{"formula": "KScHf2O6", "sg": "P4/mmm", "xc": "DFT-PBE", "a [Å]": 4.056, "cell parameter along the c axis [Å]": 8.182, "crystal density [g cm⁻³]": 6.624, "average nearest-neighbor distance [Å]": 2.184}